r²SCAN gives tetragonal Pt9PdTa2 (P4/mmm) a states at Fermi level with spin-orbit coupling of 0.56 per eV per atom.
r²SCAN gives orthorhombic TaY3N4 (Cmmm) a states at Fermi level with spin-orbit coupling of 0.21 per eV per atom and a cohesive energy with spin-orbit coupling of 6.60 eV/atom.
r²SCAN gives hexagonal IrY6Si2 (P-62m) a states at Fermi level with spin-orbit coupling of 0.57 per eV per atom and a cohesive energy with spin-orbit coupling of 5.13 eV/atom.
r²SCAN predicts that orthorhombic Ga4Au4Mg3 (Immm) has a states at Fermi level with spin-orbit coupling of 0.30 per eV per atom.